Calculated properties

Formula & Case & Method & Remark & Initial-state Ga 2p binding-energy shift caused by the defect (one atom 3.6 Å from the defect's centre) [eV] & Initial-state O 1s binding-energy shift caused by the defect (one atom 3.7 Å from the defect's centre) [eV] & Initial-state Ga 2p binding-energy shift caused by the defect (one atom 3.7 Å from the defect's centre) [eV] \\
\hline
SiO$_{2}$/GaN system (polar GaN orientations) & interstitial H (charge -1; 2.0 Å into the GaN from the interface at the N face (000-1) of GaN; nearest its centre are H at 0.0 Å, Ga at 1.7 Å and Ga at 1.8 Å) in a stack & PBEsol on HSE06 geometries & atoms' shifts narrowly missed their lab check; one small model of the interface & -0.46 & -0.61 & -0.45 \\